Simulation summary

Compound & System & Theory & Remark & Result \\
\hline
O at the Σ7 [-111] symmetric tilt boundary with a (321) boundary plane in bcc Mo & one solute atom per 0.93 nm² & RPBE & only its sign in r2SCAN was checked against measurements & Rice-Wang change in the work of separation per solute atom (negative if embrittling) (solute left where the cleavage finds it) -1.59 eV \\
Cl replacing Cu at the (101)[010] STGB in θ-CuAl2 & one solute atom per 0.92 nm² & RPBE & not checked against measurements; a lower structure of the clean boundary exists & Rice-Wang change in the work of separation per solute atom (negative if embrittling) (solute at its most stable site on either fracture surface) -2.73 eV \\
Al on the Mo site at the (114)[1-10] symmetric tilt grain boundary in C11b MoSi2 & one solute atom per 0.81 nm² & DFT (r2SCAN) & not checked against measurements; the host has moments that may be an artifact; the fracture surfaces are metastable & Rice-Wang change in the work of separation per solute atom (negative if embrittling) (solute at its most stable site on either fracture surface) -2.04 eV; change in the work of separation per area (solute at its most stable site on either fracture surface) -0.40 J/m²; free-surface segregation energy from a substitutional site in bulk MoSi2 (negative if bound) (solute at its most stable site on either fracture surface) -3.85 eV \\
interstitial B at the Σ9 (221)[1-10] symmetric tilt grain boundary in fluorite CoSi2 & one solute atom per 1.27 nm² & DFT (r2SCAN) & not checked against measurements & Rice-Wang change in the work of separation per solute atom (negative if embrittling) (solute at its most stable site on either fracture surface) -0.44 eV; change in the work of separation per area (solute at its most stable site on either fracture surface) -0.06 J/m²; free-surface segregation energy from an interstitial site in bulk CoSi2 (negative if bound) (solute at its most stable site on either fracture surface) -1.89 eV \\
Ti_Sc at the Σ11 (113)[1-10] symmetric tilt boundary in L1_2-ordered Al3Sc & one solute atom per 1.11 nm² & RPBE & not checked against measurements & Rice-Wang change in the work of separation per solute atom (negative if embrittling) (solute at its most stable site on either fracture surface) 0.04 eV \\
interstitial F at the coincidence interface of Al-terminated θ-CuAl2(001) with two sheets of graphene & one solute atom per 1.08 nm², matched at 3:20 surface cells, rotated by 15°, graphene strained by 3.5% and -0.4% & rev-vdW-DF2 & the same calculation in r2SCAN missed its lab check; an idealized interface, with no sites tried inside the graphene & Rice-Wang change in the work of separation per solute atom (negative if embrittling) (solute on the CuAl2 fracture surface) -0.10 eV \\
Cu (fcc) sigma-9 (114)[1-10] symmetric tilt boundary containing N & one solute atom per 1.08 nm² & RPBE & only its sign in r2SCAN was checked against measurements; the fracture surfaces are metastable & Rice-Wang change in the work of separation per solute atom (negative if embrittling) (solute at its most stable site on either fracture surface) -0.97 eV \\
O at the (20-21)[1-210] symmetric tilt grain boundary in hcp Ru & one solute atom per 0.72 nm² & DFT (r2SCAN) & only its sign was checked against measurements; the host has moments that may be an artifact & Rice-Wang change in the work of separation per solute atom (negative if embrittling) (solute at its most stable site on either fracture surface) -2.98 eV; change in the work of separation per area (solute at its most stable site on either fracture surface) -0.67 J/m² \\
interstitial F at the tetragonal WSi2(110)/Si-terminated 3C-SiC(111) coincidence interface & one solute atom per 0.71 nm², matched at 4:9 surface cells, rotated by 0.2°, SiC strained by -1.7% and -2.5% & DFT (r2SCAN) & this method missed its lab check; an idealized interface, with no sites tried inside the SiC & Rice-Wang change in the work of separation per solute atom (negative if embrittling) (solute on the WSi2 fracture surface) -2.10 eV; change in the work of separation per area (solute on the WSi2 fracture surface) -0.47 J/m² \\
Cl at the coincidence interface of Ru(0001) with β-Si3N4(0001) & one solute atom per 1.58 nm², matched at 25:3 surface cells, rotated by 30°, Si3N4 strained by 2.6% and 2.6% & DFT (r2SCAN) & this method missed its lab check; an idealized interface, with no sites tried inside the Si3N4 & Rice-Wang change in the work of separation per solute atom (negative if embrittling) (solute on the Ru fracture surface) -3.40 eV; change in the work of separation per area (solute on the Ru fracture surface) -0.34 J/m² \\
Cl at the coincidence interface of Rh(111) with Ti-terminated TiN(111) & one solute atom per 1.00 nm², matched at 16:13 surface cells, rotated by 13.9°, TiN strained by -0.4% and -0.4% & RPBE & the same calculation in r2SCAN missed its lab check; an idealized interface, with no sites tried inside the TiN; the conductor would break within itself first & Rice-Wang change in the work of separation per solute atom (negative if embrittling) (solute on the TiN fracture surface) -5.67 eV \\
copper at the [1-10] tilt Σ11 (113) symmetric coincidence-site-lattice grain boundary in FCC Ir & one solute atom per 0.86 nm² & DFT (r2SCAN) & only its sign was checked against measurements & Rice-Wang change in the work of separation per solute atom (negative if embrittling) (solute at its most stable site on either fracture surface) -0.68 eV; change in the work of separation per area (solute at its most stable site on either fracture surface) -0.13 J/m² \\